Calculations on trigonal Ni₂InGa₂ [P3̄m1, No. 164] with r²SCAN yield a formation enthalpy of -0.3 eV atom⁻¹.
Calculations on orthorhombic Ti₂VFeAs₂ [Immm, No. 71] with r²SCAN yield a formation enthalpy of -0.8 eV atom⁻¹.
With r²SCAN, we obtain for Ti2Ru4ZnAl [P4/mmm] a formation enthalpy of -0.6 eV atom⁻¹.
Calculations on orthorhombic As₂O₃ [P2₁2₁2₁, No. 19] with r²SCAN+D4 yield a formation enthalpy of -1.3 eV atom⁻¹. When As2O3 (claudetite (monoclinic), P21/c) is measured, the formation enthalpy is -654.8 kJ/mol, or -1.357 eV/atom.
Calculations on rhombohedral Ba₃Pb₃V₄O₁₆ [R3̄m, No. 166] with r²SCAN yield a formation enthalpy of -2.6 eV atom⁻¹.
With r²SCAN, we obtain for triclinic KCo₄O₈ [P1̄, No. 2] a formation enthalpy of -1.3 eV atom⁻¹.
Calculations on monoclinic Mg₃I₂Cl₄ [C2/m, No. 12] with r²SCAN+rVV10 yield a formation enthalpy of -1.9 eV atom⁻¹.
Calculations on Mo2RuB2 [P4/mbm] with r²SCAN yield a formation enthalpy of -0.3 eV atom⁻¹.
Calculations on rhombohedral AgCoF₃ [R3̄, No. 148] with r²SCAN+U yield a formation enthalpy of -1.8 eV atom⁻¹.
Calculations on tetragonal Co₃ZnH [P4/mmm, No. 123] with GGA-PBEsol yield a formation enthalpy of 0.0 eV atom⁻¹.
With r²SCAN, we obtain for orthorhombic LaIrGa₂ [Cmcm, No. 63] a formation enthalpy of -0.8 eV atom⁻¹.
With r²SCAN, we obtain for orthorhombic MgS₂O₇ [Cmcm, No. 63] a formation enthalpy of -1.8 eV atom⁻¹.
With r²SCAN+rVV10, we obtain for monoclinic Cs₂At₅Cl [P2₁/m, No. 11] a formation enthalpy of -1.0 eV atom⁻¹.
With GGA-PBE, we obtain for rhombohedral CdCN₂ [R3̄m, No. 166] a formation enthalpy of 0.1 eV atom⁻¹.
With GGA-PBE, we obtain for rhombohedral V₂ON [R3̄m, No. 166] a formation enthalpy of -1.4 eV atom⁻¹.
Calculations on monoclinic NaAgO₂ [C2/m, No. 12] with r²SCAN yield a formation enthalpy of -0.8 eV atom⁻¹.